{"compound": "Ti3VO6", "space_group": "R3", "method": "DFT (PBEsol)", "mixing energy relative to V2O3 and Ti2O3 in the R-3c structure [meV atom⁻¹]": -9.311, "ν (Hill average)": 0.331, "longitudinal sound velocity v_l (polycrystalline) [km s⁻¹]": 8.491, "transverse elastic wave velocity in the polycrystal [km s⁻¹]": 4.271, "θ_D from the mean sound velocity [K]": 660.8}